A pair made of lithium at the gallium position and iron at the gallium position (LiGa–FeGa) in GaN (charge -1, spin 3, about Cs symmetry, nucleus: Ga with 4 N at 1.92 to 1.95 Å, 5.23 Å from the atom with the most spin) was studied in PBEsol on HSE06 geometries (remark: a state with opposed spins is lower; not HSE06's ground state; not a gapped ground state in this method), where its ⁶⁹Ga nuclear quadrupole coupling eQV_zz/h equals 9.36 MHz and its spin density integrated over the atom's Voronoi cell equals 0.000 electrons.